Calculated properties

compound	space group	functional	T_c (isotropic Migdal–Eliashberg) [K]
H3IrMg2	P4/mmm, #123	isotropic Eliashberg theory in r²SCAN	0.0
AlB2-type B2Lu	P6/mmm, #191	isotropic Eliashberg theory in PBEsol	0.2